First-principles data

Q: What does r2SCAN give for a Si vacancy near the interface of SiO2 on 4H-SiC(11-20) (0.7 Å into the 4H-SiC from interface 1, at a site bonded to 3 C + 1 O) (remark: one site in one model; one charge is only metastable; a lower electronic state wasn't relaxed; not converged with the cell's size; the same calculation in HSE06 missed its lab check)?
A: The thermodynamic charge-state transition energy (-3/-4) measured from the valence band top of 4H-SiC is 3.18 eV.

Task: estimate the TASK result for a C dangling bond (backed by three Si) with added Cl near the interface of Al2O3 on 4H-SiC(0001) (1.1 Å into the 4H-SiC from interface 2, the C face, (000-1), of 4H-SiC against Al2O3) (remark: one site in one model; one charge is only metastable; a lower structure may be missing; the passivant also bonds to other atoms; the passivant doesn't stay bonded at the defect; the defect moves or rebonds away from this site; its depth differs with its charge; the same calculation in HSE06 missed its lab check).
Answer: thermodynamic charge-state transition energy (0/-1) measured from the valence band top of 4H-SiC -0.23 eV